Calculated properties

monoclinic copper chromium oxide (CuCrO4) [C2/c] by r²SCAN -> electron DOS effective mass 5.5 m₀, effective conduction band density of states (300 K) 3.2e+20 cm^-3, energy offset of the next same-spin conduction band 0.16 eV, effective mass (holes) 3.8 m₀, mh* (DOS) 4.2 m₀, effective density of states at the valence band edge at 300 K 2.2e+20 cm^-3
CsRb4F5 [C2/m] by r²SCAN -> electron DOS effective mass 0.47 m₀, effective conduction band density of states (300 K) 8e+18 cm^-3, energy difference between the first and second conduction bands 1.31 eV, effective mass (holes) 11 m₀, mh* (DOS) 19 m₀, effective density of states at the valence band edge at 300 K 2.1e+21 cm^-3
monoclinic SrPb2GeTe4 [P2/m] by r2SCAN+rVV10 -> electron DOS effective mass 0.29 m₀, effective conduction band density of states (300 K) 4e+18 cm^-3, energy difference between the first and second conduction bands 0.00 eV, effective mass (holes) 0.40 m₀, mh* (DOS) 0.35 m₀, effective density of states at the valence band edge at 300 K 5.1e+18 cm^-3
rhombohedral ordered RbI0.5Cl0.5 [R-3m] by r2SCAN+rVV10 -> electron DOS effective mass 0.39 m₀, effective conduction band density of states (300 K) 6.1e+18 cm^-3, energy difference between the first and second conduction bands 1.89 eV, effective mass (holes) 3.4 m₀, mh* (DOS) 6.2 m₀, effective density of states at the valence band edge at 300 K 3.9e+20 cm^-3
K3Y2PuS6 [C2/m] by r2SCAN+rVV10 -> electron DOS effective mass 13 m₀, effective conduction band density of states (300 K) 1.2e+21 cm^-3, energy offset of the next same-spin conduction band 0.03 eV, energy distance to the bottom of the conduction band of opposite spin 0.47 eV, mh* (DOS) 17 m₀, effective density of states at the valence band edge at 300 K 1.7e+21 cm^-3
orthorhombic rubidium phosphide (Rb2P3) [Fmmm] by r2SCAN+rVV10 -> electron DOS effective mass 0.73 m₀, effective conduction band density of states (300 K) 1.6e+19 cm^-3, energy difference between the first and second conduction bands 0.38 eV, effective mass (holes) 0.86 m₀, mh* (DOS) 0.89 m₀, effective density of states at the valence band edge at 300 K 2.1e+19 cm^-3
cubic potassium radium bromide (K6RaBr8) [Fm-3m] by r2SCAN+rVV10 -> electron DOS effective mass 0.39 m₀, effective conduction band density of states (300 K) 6e+18 cm^-3, energy difference between the first and second conduction bands 0.78 eV, effective mass (holes) 6.7 m₀, mh* (DOS) 19 m₀, effective density of states at the valence band edge at 300 K 2.1e+21 cm^-3
trigonal copper cobalt iridium oxide (CuCoIrO6) [P31c] by r2SCAN+U -> electron DOS effective mass 9.9 m₀, effective conduction band density of states (300 K) 7.8e+20 cm^-3, energy offset of the next same-spin conduction band 0.13 eV, effective mass (holes) 6.1 m₀, mh* (DOS) 15 m₀, effective density of states at the valence band edge at 300 K 1.5e+21 cm^-3